Relaxed structures from a DFT study of B on Mg's site in MgO (Fm-3m)

They can include metastable forms, forms that only their symmetry keeps from distorting, and reference structures, such as a clean host or a free molecule. Many lattices were held, and may come from another functional. Learned potentials proposed many of the starting structures, and made any amorphous part.

A supercell with the defect (1 B, 38 Mg and 39 O atoms, charge +1), relaxed in r2SCAN:
78
Lattice="-6.3057 4.2038 -6.3057 4.2038 6.3057 -6.3057 6.3057 -4.2038 -6.3057" pbc="T T T"
Mg 2.111 4.219 -14.741
O 4.186 4.201 -14.732
O 2.095 6.291 -14.696
Mg 4.182 6.309 -14.719
Mg 6.262 4.213 -14.643
O -0.318 2.185 -12.694
O 8.407 1.974 -12.612
Mg 2.201 2.096 -12.612
O 4.213 2.093 -12.61
Mg 6.367 2.162 -12.607
O 2.093 4.183 -12.606
Mg 4.186 4.203 -12.604
O 6.179 4.211 -12.612
Mg 0.099 4.307 -12.592
O -0.016 6.307 -12.606
Mg 2.112 6.32 -12.618
O 4.177 6.315 -12.609
Mg -0.012 8.432 -12.617
Mg 8.402 2.161 -10.566
Mg 6.363 4.204 -10.564
O -0.007 0.023 -10.528
Mg 2.072 0.009 -10.522
O 4.2 -0.016 -10.515
Mg 6.33 0.017 -10.536
O 8.412 -0.036 -10.505
Mg -0.072 2.108 -10.462
O 2.065 2.1 -10.546
Mg 4.222 2.132 -10.534
O 6.303 2.101 -10.508
Mg -2.093 4.133 -10.461
O 0 4.203 -10.526
Mg 2.099 4.199 -10.484
O 4.18 4.207 -10.496
O -2.085 6.264 -10.542
Mg 0.005 6.32 -10.481
O 2.097 6.344 -10.474
Mg 4.2 6.286 -10.514
Mg -2.111 8.419 -10.501
O 0.029 8.419 -10.475
O -2.101 2.106 -10.379
Mg 6.41 -2.116 -8.516
Mg 4.187 0.102 -8.518
O 2.121 -0.003 -8.411
O 6.297 -0.007 -8.406
Mg -2.113 2.095 -8.384
O 0.013 2.098 -8.386
Mg 2.087 2.099 -8.41
O 4.205 2.097 -8.395
Mg 6.326 2.127 -8.431
Mg -4.198 4.186 -8.406
O -2.097 4.222 -8.386
Mg 0.005 4.204 -8.384
O 2.104 4.178 -8.411
Mg 4.21 4.21 -8.422
O 6.286 4.212 -8.392
O -4.202 6.302 -8.389
Mg -2.083 6.303 -8.407
O 0.025 6.329 -8.405
Mg 2.105 6.264 -8.335
O 4.284 -2.018 -8.095
B 4.729 -1.573 -6.835
O 4.286 -0.313 -6.389
Mg 2.06 -0.072 -6.31
O 2.15 2.046 -6.309
O -2.121 2.109 -6.316
Mg 0.011 2.093 -6.316
Mg 4.213 2.197 -6.308
O -4.25 4.243 -6.306
Mg -2.08 4.218 -6.316
O -0.002 4.176 -6.302
Mg 2.09 4.179 -6.295
O 4.218 4.203 -6.298
Mg 4.127 6.274 -6.309
Mg -2.106 2.106 -4.305
O 2.121 0.001 -4.22
O -0.02 2.097 -4.209
Mg 2.137 2.08 -4.227
O -0.007 0.029 -2.101

A supercell with the defect (1 B, 38 Mg and 39 O atoms, charge +1), relaxed in HSE06:
78
Lattice="-6.3057 4.2038 -6.3057 4.2038 6.3057 -6.3057 6.3057 -4.2038 -6.3057" pbc="T T T"
Mg 2.111 4.219 -14.742
O 4.186 4.201 -14.733
O 2.095 6.29 -14.696
Mg 4.182 6.31 -14.719
Mg 6.261 4.214 -14.642
O -0.322 2.187 -12.696
O 8.407 1.971 -12.611
Mg 2.203 2.096 -12.612
O 4.213 2.092 -12.61
Mg 6.367 2.163 -12.607
O 2.094 4.182 -12.605
Mg 4.185 4.203 -12.604
O 6.176 4.211 -12.612
Mg 0.1 4.308 -12.592
O -0.016 6.308 -12.606
Mg 2.112 6.32 -12.618
O 4.176 6.315 -12.609
Mg -0.012 8.432 -12.617
Mg 8.402 2.161 -10.566
Mg 6.363 4.205 -10.564
O -0.008 0.023 -10.528
Mg 2.072 0.009 -10.522
O 4.2 -0.017 -10.516
Mg 6.331 0.017 -10.536
O 8.412 -0.037 -10.505
Mg -0.073 2.108 -10.461
O 2.064 2.1 -10.547
Mg 4.222 2.133 -10.534
O 6.303 2.101 -10.508
Mg -2.093 4.132 -10.459
O 0 4.203 -10.525
Mg 2.099 4.199 -10.483
O 4.18 4.207 -10.495
O -2.084 6.263 -10.543
Mg 0.005 6.32 -10.481
O 2.097 6.345 -10.473
Mg 4.199 6.286 -10.514
Mg -2.111 8.419 -10.501
O 0.03 8.42 -10.473
O -2.101 2.106 -10.376
Mg 6.411 -2.117 -8.518
Mg 4.187 0.103 -8.519
O 2.12 -0.003 -8.411
O 6.297 -0.007 -8.406
Mg -2.114 2.095 -8.383
O 0.014 2.097 -8.386
Mg 2.087 2.098 -8.41
O 4.205 2.097 -8.395
Mg 6.326 2.127 -8.432
Mg -4.198 4.186 -8.405
O -2.097 4.223 -8.385
Mg 0.005 4.204 -8.384
O 2.105 4.177 -8.411
Mg 4.211 4.21 -8.422
O 6.285 4.212 -8.391
O -4.202 6.302 -8.389
Mg -2.083 6.303 -8.407
O 0.025 6.329 -8.405
Mg 2.105 6.262 -8.334
O 4.286 -2.015 -8.09
B 4.735 -1.567 -6.84
O 4.288 -0.317 -6.391
Mg 2.059 -0.073 -6.311
O 2.151 2.045 -6.308
O -2.122 2.109 -6.317
Mg 0.011 2.093 -6.316
Mg 4.214 2.198 -6.308
O -4.252 4.244 -6.306
Mg -2.08 4.218 -6.316
O -0.002 4.175 -6.302
Mg 2.09 4.178 -6.294
O 4.218 4.204 -6.298
Mg 4.125 6.273 -6.31
Mg -2.106 2.106 -4.307
O 2.121 0.001 -4.22
O -0.02 2.097 -4.209
Mg 2.138 2.079 -4.227
O -0.007 0.029 -2.101

A supercell with the defect (1 B, 38 Mg and 39 O atoms, charge +1), relaxed in PBEsol:
78
Lattice="-6.3057 4.2038 -6.3057 4.2038 6.3057 -6.3057 6.3057 -4.2038 -6.3057" pbc="T T T"
Mg 2.111 4.219 -14.74
O 4.187 4.201 -14.732
O 2.095 6.291 -14.698
Mg 4.184 6.309 -14.72
Mg 6.266 4.213 -14.645
O -0.319 2.179 -12.687
O 8.408 1.98 -12.612
Mg 2.197 2.097 -12.612
O 4.215 2.093 -12.611
Mg 6.367 2.161 -12.607
O 2.094 4.183 -12.606
Mg 4.187 4.203 -12.605
O 6.187 4.211 -12.613
Mg 0.096 4.304 -12.594
O -0.016 6.308 -12.607
Mg 2.112 6.32 -12.617
O 4.177 6.315 -12.61
Mg -0.011 8.432 -12.617
Mg 8.403 2.16 -10.566
Mg 6.363 4.204 -10.564
O -0.006 0.022 -10.528
Mg 2.074 0.009 -10.521
O 4.2 -0.017 -10.515
Mg 6.329 0.018 -10.535
O 8.412 -0.034 -10.505
Mg -0.07 2.108 -10.466
O 2.065 2.101 -10.546
Mg 4.221 2.132 -10.533
O 6.302 2.1 -10.507
Mg -2.094 4.135 -10.464
O 0 4.204 -10.527
Mg 2.1 4.201 -10.485
O 4.183 4.207 -10.497
O -2.085 6.263 -10.543
Mg 0.005 6.319 -10.482
O 2.098 6.344 -10.473
Mg 4.202 6.286 -10.514
Mg -2.11 8.419 -10.503
O 0.03 8.419 -10.473
O -2.1 2.106 -10.387
Mg 6.407 -2.115 -8.512
Mg 4.188 0.099 -8.514
O 2.121 -0.003 -8.411
O 6.294 -0.009 -8.402
Mg -2.112 2.096 -8.385
O 0.013 2.098 -8.388
Mg 2.087 2.099 -8.412
O 4.205 2.097 -8.394
Mg 6.325 2.127 -8.431
Mg -4.197 4.187 -8.407
O -2.097 4.222 -8.387
Mg 0.005 4.205 -8.386
O 2.105 4.178 -8.412
Mg 4.211 4.211 -8.421
O 6.287 4.212 -8.394
O -4.201 6.304 -8.389
Mg -2.082 6.304 -8.408
O 0.025 6.328 -8.407
Mg 2.106 6.266 -8.337
O 4.277 -2.024 -8.093
B 4.718 -1.584 -6.823
O 4.279 -0.314 -6.382
Mg 2.063 -0.07 -6.311
O 2.149 2.046 -6.309
O -2.121 2.109 -6.317
Mg 0.011 2.094 -6.316
Mg 4.213 2.192 -6.308
O -4.25 4.243 -6.307
Mg -2.081 4.218 -6.316
O -0.001 4.178 -6.303
Mg 2.091 4.179 -6.296
O 4.218 4.204 -6.298
Mg 4.129 6.276 -6.31
Mg -2.106 2.106 -4.3
O 2.12 0.003 -4.22
O -0.02 2.099 -4.209
Mg 2.135 2.081 -4.225
O -0.006 0.03 -2.102

A supercell with the defect (1 B, 38 Mg and 39 O atoms, charge +1), relaxed in RPBE:
78
Lattice="-6.3057 4.2038 -6.3057 4.2038 6.3057 -6.3057 6.3057 -4.2038 -6.3057" pbc="T T T"
Mg 2.111 4.219 -14.739
O 4.188 4.201 -14.732
O 2.095 6.291 -14.699
Mg 4.185 6.309 -14.72
Mg 6.268 4.212 -14.646
O -0.316 2.177 -12.685
O 8.408 1.988 -12.611
Mg 2.192 2.098 -12.613
O 4.216 2.093 -12.611
Mg 6.367 2.16 -12.607
O 2.094 4.183 -12.606
Mg 4.189 4.202 -12.606
O 6.195 4.209 -12.612
Mg 0.096 4.304 -12.594
O -0.016 6.309 -12.606
Mg 2.112 6.321 -12.616
O 4.178 6.314 -12.61
Mg -0.011 8.432 -12.616
Mg 8.402 2.159 -10.565
Mg 6.362 4.203 -10.564
O -0.005 0.022 -10.528
Mg 2.074 0.008 -10.521
O 4.199 -0.017 -10.515
Mg 6.329 0.018 -10.535
O 8.412 -0.033 -10.505
Mg -0.07 2.108 -10.468
O 2.063 2.101 -10.547
Mg 4.219 2.131 -10.532
O 6.301 2.099 -10.506
Mg -2.095 4.135 -10.467
O 0 4.204 -10.527
Mg 2.101 4.202 -10.485
O 4.185 4.207 -10.497
O -2.086 6.262 -10.543
Mg 0.005 6.319 -10.483
O 2.099 6.344 -10.471
Mg 4.203 6.287 -10.514
Mg -2.108 8.418 -10.503
O 0.03 8.418 -10.472
O -2.101 2.105 -10.395
Mg 6.407 -2.115 -8.512
Mg 4.188 0.098 -8.513
O 2.121 -0.003 -8.411
O 6.294 -0.009 -8.402
Mg -2.112 2.096 -8.388
O 0.012 2.099 -8.389
Mg 2.087 2.099 -8.412
O 4.204 2.097 -8.394
Mg 6.325 2.127 -8.431
Mg -4.197 4.187 -8.408
O -2.097 4.221 -8.389
Mg 0.004 4.206 -8.388
O 2.106 4.179 -8.411
Mg 4.211 4.212 -8.42
O 6.287 4.212 -8.395
O -4.201 6.305 -8.389
Mg -2.082 6.304 -8.408
O 0.025 6.327 -8.407
Mg 2.105 6.268 -8.337
O 4.275 -2.027 -8.096
B 4.718 -1.584 -6.823
O 4.277 -0.311 -6.38
Mg 2.064 -0.07 -6.311
O 2.149 2.045 -6.309
O -2.121 2.109 -6.316
Mg 0.01 2.094 -6.316
Mg 4.212 2.186 -6.308
O -4.252 4.243 -6.307
Mg -2.083 4.217 -6.316
O -0.001 4.18 -6.303
Mg 2.092 4.18 -6.296
O 4.217 4.204 -6.298
Mg 4.13 6.278 -6.309
Mg -2.105 2.106 -4.294
O 2.119 0.003 -4.22
O -0.02 2.099 -4.209
Mg 2.133 2.082 -4.225
O -0.005 0.031 -2.101
